Computed values

At the HSE06 level, the (101) face of AgCu$_{9}$ in P4/mmm (7.7 Å film) shows a calculated electronic band gap of 0.00 eV.

At the sX-LDA level, the (100) face of CsBeF$_{3}$ in P2$_{1}$2$_{1}$2$_{1}$ (7.2 Å film) shows a calculated electronic band gap of 8.56 eV.

At the mBEEF level, the (10$\bar{1}$0) face of RuCo$_{3}$ in P$\bar{3}$m1 (11.1 Å film) shows a calculated electronic band gap of 0.00 eV.

At the HISS level, the (11$\bar{2}$0) face of MoCo$_{3}$Si$_{5}$ in P3m1 (7.5 Å film) shows a calculated electronic band gap of 0.00 eV.

According to r²SCAN, Ta$_{5}$MoCo$_{4}$ in P4/mmm has a calculated electronic band gap of 0.00 eV.

According to HSE06, the (110) face of ScV$_{2}$ in I4/mmm (11.2 Å film) has a calculated electronic band gap of 0.00 eV.

According to GGA-PBEsol, LaGa$_{2}$ in P6/mmm has a calculated electronic band gap of 0.00 eV. As measured, LaGa2 (P6/mmm) has a band gap of 0 eV (a metal, no gap).

According to HSEsol, the (110) surface of Sc5Co in C2/m (12.4 Å film) has a calculated electronic band gap of 0.00 eV.

According to PBEsol+DMFT, the (101) face of MnFe$_{2}$Ni$_{3}$ in P4/mmm (4.8 Å film) has a calculated electronic band gap of 0.00 eV.

At the HSE12 level, the (001) surface of RhPtPd4 in C2/m (12.6 Å film) shows a calculated electronic band gap of 0.00 eV.

At the r2SCAN+D3(BJ) level, SrPt$_{2}$GaGe in P4/nmm shows a calculated electronic band gap of 0.00 eV.

At the HISS level, a sheet of TiTe (titanium monotelluride) in P4/nmm (3 layers) shows a calculated electronic band gap of 0.00 eV.

According to GGA-PBEsol, YPdAuZn$_{5}$ in C2/m has a calculated electronic band gap of 0.00 eV.

At the AM05 level, the (010) face of MgRh$_{2}$Zn$_{3}$ in P2$_{1}$/m (4.0 Å film) shows a calculated electronic band gap of 0.00 eV.

At the LDA level, the (001) face of CsF$_{2}$ in I4/mmm (17.8 Å film) shows a calculated electronic band gap of 0.00 eV.

At the HSE06 level, In$_{2}$PbF$_{4}$ in I4/mmm shows a calculated electronic band gap of 1.21 eV.

At the MS-B86bl level, a (111) film of Sr$_{2}$Rh (about 8 Å thick, with Na for the outermost Sr) shows a calculated electronic band gap of 0.47 eV.

According to r²SCAN, TaSn3SSe7 in Pm has a calculated electronic band gap of 0.00 eV.

According to HSE06, the (100) face of TaNb$_{2}$CrN$_{2}$ in P4/nmm (4.6 Å film) has a calculated electronic band gap of 0.00 eV.

At the HSE06 level, the (110) face of D03 Fe$_{3}$Ge (8.0 Å film) shows a calculated electronic band gap of 0.00 eV.

At the HSE06 level, the (10$\bar{1}$1) face of HfPt$_{2}$O$_{6}$ in P$\bar{3}$1m (12.5 Å film) shows a calculated electronic band gap of 1.74 eV.

At the HSE06 level, AgTaSe$_{2}$S in Cmc2$_{1}$ shows a calculated electronic band gap of 0.61 eV.

At the HSEsol level, YbIr in Pm$\bar{3}$m shows a calculated electronic band gap of 0.00 eV.

According to GGA-PBEsol, Sc3HfZr2Ir6 in Cmmm has a calculated electronic band gap of 0.00 eV.

According to BEEF-vdW, the (001) face of HfAs in Cmcm (10.9 Å film) has a calculated electronic band gap of 0.00 eV.

At the HSE06 level, the (100) surface of Na2CdSnS4 in I-4 (12.9 Å film) shows a calculated electronic band gap of 3.00 eV.

At the HISS level, the (110) surface of HgZnSSe in P2221 (12.2 Å film) shows a calculated electronic band gap of 2.28 eV.

According to r2SCAN+SOC, the (001) face of YIr$_{4}$Ga$_{6}$ in I$\bar{4}$2m (4.6 Å film) has a calculated electronic band gap of 0.00 eV.

According to HSE06, the (10$\bar{1}$0) face of Ca$_{2}$Cu$_{4}$SiGe in P$\bar{3}$m1 (7.1 Å film) has a calculated electronic band gap of 0.00 eV.

According to HISS, the (010) face of RbI$_{3}$ (rubidium triiodide) in Pnma (13.1 Å film) has a calculated electronic band gap of 3.18 eV.

At the r2SCAN+SOC level, the (110) face of LaSc$_{2}$In$_{3}$ in P4/mmm (10.2 Å film) shows a calculated electronic band gap of 0.00 eV.

At the GGA-PBEsol level, Cr$_{3}$Ni$_{3}$C$_{2}$N$_{2}$ in Cm shows a calculated electronic band gap of 0.00 eV.